First-principles data

Within r2SCAN meta-GGA, substitutional chromium on the vanadium site in monoclinic calcium metavanadate (C2/m, monoclinic) (doped with 25% chromium) is found to have a net magnetic moment of the simulation cell (spin only) of 1 μB and a largest local spin magnetic moment μ_spin of 0.824 μB.
Substitutional scandium on the magnesium site in chalcopyrite magnesium silicon phosphide (on 1 of 16 sublattice sites) was studied in r2SCAN meta-GGA (remark: doubtful: the moment doesn't fit the electron count, so bands are partly filled on this k-mesh), where its net magnetic moment of the simulation cell (spin only) equals 0.750 μB and its largest local spin magnetic moment μ_spin equals 0.339 μB.
Within rVV10, substitutional zirconium on the gallium site in rhombohedral gallium(II) sulfide (R-3m, rhombohedral) (on 1 of 14 sublattice sites) is found to have a net magnetic moment of the simulation cell (spin only) of 0.992 μB and a largest local spin magnetic moment μ_spin of 0.379 μB.
Within r2SCAN meta-GGA, Al substituting for Pb (site 2 of 3) in Pb4Hf3TiO12 (Pm) (12.5% Al) is found to have a net magnetic moment of the simulation cell (spin only) of 1 μB and a largest local spin magnetic moment μ_spin of 0.461 μB.
Substitutional silver on the magnesium site in rhombohedral MgCaLi2Cl6 (R3, rhombohedral) (on 1 of 4 sublattice sites) was studied in r2SCAN meta-GGA, where its net magnetic moment of the simulation cell (spin only) equals 1 μB and its largest local spin magnetic moment μ_spin equals 0.378 μB.
Substitutional titanium on the lutetium site (7-fold site) in orthorhombic TaLu3O7 (C2221, orthorhombic) (on 1 of 12 sublattice sites) was studied in r²SCAN+rVV10, where its net magnetic moment of the simulation cell (spin only) equals 1 μB and its largest local spin magnetic moment μ_spin equals 0.691 μB.
Within r2SCAN meta-GGA, a neutral zinc-on-germanium antisite in monoclinic InZnGeN3 (P21, monoclinic) (simulation box of 36 atoms) (remark: doubtful: the moment doesn't fit the electron count, so bands are partly filled on this k-mesh) is found to have a net magnetic moment of the simulation cell (spin only) of 1.85 μB and a largest local spin magnetic moment μ_spin of 0.424 μB.
Substitutional scandium on the hafnium site in tetragonal Hf2Ba3O7 (I4/mmm, tetragonal) (on 1 of 4 sublattice sites) was studied in GGA-PBEsol (remark: doubtful), where its net magnetic moment of the simulation cell (spin only) equals 0.998 μB.
Within DD-r²SCANH, B substituting for C (site 3 of 3) in Si3C (R3) (1 in 12) (remark: doubtful) is found to have a net magnetic moment of the simulation cell (spin only) of 1 μB.
Within r2SCAN meta-GGA, substitutional antimony on the silicon site in ilmenite-type zinc metasilicate (on 1 of 8 sublattice sites) is found to have a net magnetic moment of the simulation cell (spin only) of 1 μB and a largest local spin magnetic moment μ_spin of 0.192 μB.
Within r2SCAN meta-GGA, a neutral gold-on-chromium antisite in cubic Cr4InAuS8 (F-43m, cubic) (simulation box of 28 atoms) (remark: doubtful: the moment doesn't fit the electron count, so bands are partly filled on this k-mesh) is found to have a net magnetic moment of the simulation cell (spin only) of 19.12 μB and a largest local spin magnetic moment μ_spin of 2.904 μB.
Within r2SCAN meta-GGA, substitutional zinc on the silicon site in tetragonal silicon disulfide (on 1 of 8 sublattice sites) is found to have a net magnetic moment of the simulation cell (spin only) of 2 μB and a largest local spin magnetic moment μ_spin of 0.220 μB.